Calculated properties

Formula & Symmetry & Case & expt. & Functional & Result \\
\hline
lanthanum niobate (LaNbO4) & I41/a & (001) plane strained biaxially by -3% & - & MACE-MPA-0 (machine-learned potential) & energy difference ΔE with respect to the unstrained lattice 18.72 meV atom⁻¹; average in-plane stress (tensile positive) -7.077 GPa \\
CuPt-ordered In0.5Ga0.5As & R3m & (0001) biaxial strain, ε_∥ = -1.5%, ε_⊥ = 0 & In0.5Ga0.5As (alloy, F-43m): band gap 0.72 eV (polycrystal, 300 K, direct, n = 5e16 to 2.5e18 cm-3, photoconductivity) & PBE & computed band-gap energy 0.00 eV \\